First-principles data

BaCaRuAlO6 in F-43m was studied in PBEsol+DMFT (remark: not the ground state), where its maximum long-time d-shell magnetic moment in the paramagnetic phase equals 2.271 Bohr magnetons and its largest instantaneous d-electron local moment equals 2.601 Bohr magnetons.

AlRu$_{2}$Lu$_{3}$ in P4/mmm (-2.4% equibiaxial strain in (001)) was studied in PBEsol+DMFT, where its maximum long-time d-shell magnetic moment in the paramagnetic phase equals 0.068 Bohr magnetons, its largest instantaneous d-electron local moment equals 1.439 Bohr magnetons and its quasiparticle mass enhancement factor m*/m$_{b}$ equals 1.056.

Within PBEsol+DMFT, RhIrCr$_{2}$Zr$_{4}$ in P4/mmm is found to have a maximum long-time d-shell magnetic moment in the paramagnetic phase of 0.905 Bohr magnetons, a largest instantaneous d-electron local moment of 2.182 Bohr magnetons and a quasiparticle mass enhancement factor m*/m$_{b}$ of 1.592.

Ag$_{6}$MnTi in P4/mmm (constrained to the TiMnPd$_{6}$ lattice) was studied in PBEsol+DMFT, where its maximum long-time d-shell magnetic moment in the paramagnetic phase equals 3.729 Bohr magnetons and its largest instantaneous d-electron local moment equals 3.794 Bohr magnetons.

Within PBEsol+DMFT, Mo$_{4}$W$_{5}$Ta in P4/mmm is found to have a maximum long-time d-shell magnetic moment in the paramagnetic phase of 0.000 Bohr magnetons, a largest instantaneous d-electron local moment of 1.718 Bohr magnetons and a quasiparticle mass enhancement factor m*/m$_{b}$ of 1.030.

CoZrAs in P4/nmm (constrained to the ZrIrAs lattice) was studied in PBEsol+DMFT, where its maximum long-time d-shell magnetic moment in the paramagnetic phase equals 0.379 Bohr magnetons, its largest instantaneous d-electron local moment equals 1.517 Bohr magnetons and its quasiparticle mass enhancement factor m*/m$_{b}$ equals 1.448.

Co$_{8}$Ir in I4/mmm was studied in PBEsol+DMFT, where its maximum long-time d-shell magnetic moment in the paramagnetic phase equals 0.602 Bohr magnetons, its largest instantaneous d-electron local moment equals 1.585 Bohr magnetons and its quasiparticle mass enhancement factor m*/m$_{b}$ equals 1.919.

Cu$_{2}$SrO$_{3}$ in Cmmm was studied in PBEsol+DMFT, where its maximum long-time d-shell magnetic moment in the paramagnetic phase equals 0.796 Bohr magnetons and its largest instantaneous d-electron local moment equals 0.921 Bohr magnetons.

Within PBEsol+DMFT, GaAl$_{2}$Ru$_{6}$B$_{6}$ in C2/m (constrained to the Fe$_{6}$Al$_{2}$GaB$_{6}$ lattice) is found to have a maximum long-time d-shell magnetic moment in the paramagnetic phase of 0.124 Bohr magnetons, a largest instantaneous d-electron local moment of 1.455 Bohr magnetons and a quasiparticle mass enhancement factor m*/m$_{b}$ of 1.140.

Within PBEsol+DMFT, AlMn$_{2}$B$_{2}$ MAB phase in Cmmm (-2% axial strain in the [001] direction) is found to have a maximum long-time d-shell magnetic moment in the paramagnetic phase of 0.374 Bohr magnetons, a largest instantaneous d-electron local moment of 1.837 Bohr magnetons and a quasiparticle mass enhancement factor m*/m$_{b}$ of 1.516.

Pt$_{2}$PdSi$_{4}$ in R-3m (-1.6% equibiaxial strain in (0001)) was studied in PBEsol+DMFT, where its maximum long-time d-shell magnetic moment in the paramagnetic phase equals 0.000 Bohr magnetons, its largest instantaneous d-electron local moment equals 0.771 Bohr magnetons and its quasiparticle mass enhancement factor m*/m$_{b}$ equals 1.005.

MoWAl10 in P312 was studied in PBEsol+DMFT, where its maximum long-time d-shell magnetic moment in the paramagnetic phase equals 0.058 Bohr magnetons, its largest instantaneous d-electron local moment equals 1.726 Bohr magnetons and its quasiparticle mass enhancement factor m*/m$_{b}$ equals 1.031.

Within PBEsol+DMFT, Cd4Cu2S5O in C2/m (on the lattice of Ca4Cu2S5O) is found to have a maximum long-time d-shell magnetic moment in the paramagnetic phase of 0.024 Bohr magnetons, a largest instantaneous d-electron local moment of 0.543 Bohr magnetons and a quasiparticle mass enhancement factor m*/m$_{b}$ of 1.032.

Al$_{2}$CuPt$_{2}$CoTi$_{2}$ in P-4m2 was studied in PBEsol+DMFT (remark: not the ground state), where its maximum long-time d-shell magnetic moment in the paramagnetic phase equals 1.324 Bohr magnetons and its largest instantaneous d-electron local moment equals 1.694 Bohr magnetons.

Fe2Pd8Ga in C2/m was studied in PBEsol+DMFT, where its maximum long-time d-shell magnetic moment in the paramagnetic phase equals 2.941 Bohr magnetons and its largest instantaneous d-electron local moment equals 3.054 Bohr magnetons.

Within PBEsol+DMFT, Co8Pt in I4/mmm is found to have a maximum long-time d-shell magnetic moment in the paramagnetic phase of 0.748 Bohr magnetons, a largest instantaneous d-electron local moment of 1.619 Bohr magnetons and a quasiparticle mass enhancement factor m*/m$_{b}$ of 2.172.